crystal  symmetry  system  functional  remark  result  expt.
HfHgO$_{3}$  R$\bar{3}$c  -  DFT-PBE  -  formation enthalpy -2.20 eV atom⁻¹  -
Fe$_{2}$PtNi  P4/mmm  1 + 1 superlattice  MS2  -  mean atomic volume 12.4 Å³/atom  -
AlIn2GaN4  Cm  1 + 1 superlattice  GW (G₀W₀@PBE)  -  theoretical band gap 1.35 eV  -
BiAuPCl  R3m  -  rVV10  -  mean atomic volume 26.8 Å³/atom  -
MoSe$_{2}$ (molybdenum(IV) selenide)  -  two-dimensional structure, two layers, turned 180°, Se over Se  PBE+D2  -  bilayer E$_{bind}$ per unit area 0.229 J m-2  -
PdZrSi$_{2}$  Pmn2$_{1}$  -  DFT-PBEsol  -  formation enthalpy -0.74 eV atom⁻¹  -
MgZnSi2O6  Cm  1 + 1 superlattice  DFT-PBE  -  formation enthalpy -2.30 eV atom⁻¹  -
Si6GeCSn4  Pmn21  2 + 2 superlattice  DFT-PBEsol  -  ρ 4.482 g cm⁻³; avg. NN distance r$_{NN}$ 2.337 Å; lattice constant a 4.010 Å; b-axis lattice constant 7.938 Å; lattice constant c 16.95 Å; Ge–neighbour distance averaged over the 4 closest atoms 2.487 Å  -
MnCdO$_{2}$  P3m1  -  optB88-vdW  not the ground state; doubtful: it includes the strain energy of another functional's geometry  formation enthalpy -1.42 eV atom⁻¹  -
NiCoLaGe$_{2}$  P4/nmm  1 + 1 superlattice  DFT-r2SCAN  -  theoretical band gap 0.00 eV  -
PtAg  Pmmm  3 + 3 superlattice  EAM (force field)  -  mean atomic volume 15.8 Å³/atom  -
CdI2-type hafnium disulphide  -  -  PBE+D3(BJ)  -  mean atomic volume 21.5 Å³/atom  -
MnS$_{2}$ (manganese disulphide)  -  two-dimensional structure  HSEsol  not the ground state  magnetic moment 1.00 μ_B/atom  -
CoMnFe$_{2}$B$_{4}$  Pm  1 + 1 superlattice  TPSS  doubtful: it includes the strain energy of another functional's geometry  formation enthalpy -0.41 eV atom⁻¹  -
TiHfC$_{2}$  P$\bar{6}$m2  -  SCAN  doubtful: it includes the strain energy of another functional's geometry  formation enthalpy -0.86 eV atom⁻¹  -
orthorhombic In₂AlGaAsSb₃  #25  superlattice with 1/1 periodicity  MACE-MPA-0+D3(BJ) (machine-learned potential)  -  shear modulus (VRH average) 21.35 GPa; modulus of elasticity (Hill average) 56.42 GPa; Γ-point frequency of the computational cell's topmost phonon branch 305.0 cm⁻¹; Poisson's ratio from the Hill-averaged bulk and shear moduli 0.321; Vickers hardness predicted by an empirical model 3.225 GPa; polycrystalline longitudinal elastic wave velocity v$_{l}$ 3.902 km s⁻¹  -
InAgAuCu  P4/mmm  2 + 2 superlattice  DFT-PBEsol  -  mean atomic volume 16.5 Å³/atom  -
Zn$_{3}$Mg$_{3}$SSe$_{5}$  Cm  2 + 2 superlattice  DFT-PBEsol  -  theoretical band gap 1.71 eV  -
ε-hafnium(II) hydride  -  -  DFT-PBE  doubtful: it includes the strain energy of another functional's geometry  formation enthalpy -0.46 eV atom⁻¹  formation enthalpy = -133 kJ/mol (298 K)
CaMg2Sb2  P-3m1  -  DFT-PBE  -  electron effective mass m* 0.30 m_0  -
CrPI  -  two-dimensional structure, two layers, turned 180°, P over a hollow  DFT (LDA)  doubtful  workfunction 4.33 eV  -
HfTi$_{2}$SiS$_{8}$  Pmma  2 + 2 superlattice  DFT-PBEsol  -  mean atomic volume 19.2 Å³/atom  -
InGaSb2  P3m1  1 + 1 superlattice  SCAN  doubtful: it includes the strain energy of another functional's geometry  formation enthalpy -0.13 eV atom⁻¹  -
GaInSSe  -  two-dimensional structure, two layers, parallel, Se over a hollow  PBE+D3(BJ)  -  electron affinity (EA) 4.66 eV  -